Li on Mg's site next to a vacancy of Mg in MgO (Fm-3m) (charge 0, spin 1/2, about C2v symmetry, nucleus: O with 5 Mg at 2.00 to 2.06 Å, 3.07 Å from the atom with the most spin, mean of 2 alike) was studied in HSE06, where its oxygen-17 hyperfine interaction tensor eigenvalue closest to zero equals -0.56 MHz, its intermediate-magnitude principal value of the ¹⁷O hyperfine tensor equals -0.56 MHz, its ¹⁷O principal hyperfine coupling constant (largest in magnitude) equals -7.87 MHz and its core correction A_1c to the ¹⁷O Fermi-contact hyperfine coupling equals 1.84 MHz.